Calculated properties

Task: estimate the DFT (r2SCAN) result for YOF [Pbca, orthorhombic].
Answer: isochoric specific heat at 298 K 0.499 J/(g K)

Task: estimate the r2SCAN+rVV10 result for AsOF [Cc, monoclinic].
Answer: isochoric specific heat at 298 K 0.537 J/(g K)

Task: estimate the DFT (r2SCAN) result for sulvanite-type Cu₃VSe₄.
Answer: isochoric specific heat at 298 K 0.333 J/(g K)

Q: What does r2SCAN+rVV10 give for Sr₃P₂S₈ [R-3c, rhombohedral]?
A: The isochoric specific heat at 298 K is 0.486 J/(g K).

Task: estimate the r2SCAN+rVV10 result for V₂O₅ [Pnma, orthorhombic].
Answer: isochoric specific heat at 298 K 0.676 J/(g K)

Q: What does r2SCAN+U give for Na₄Mn₂O₅ [Fddd, orthorhombic]?
A: The isochoric specific heat at 298 K is 0.788 J/(g K).

Q: What does DFT (r2SCAN) give for NaLi2LaP2 [P-3m1]?
A: The isochoric specific heat at 298 K is 0.560 J/(g K).

Q: What does r2SCAN+rVV10 give for K₂PrCl₅ [Pnma, orthorhombic]?
A: The isochoric specific heat at 298 K is 0.482 J/(g K).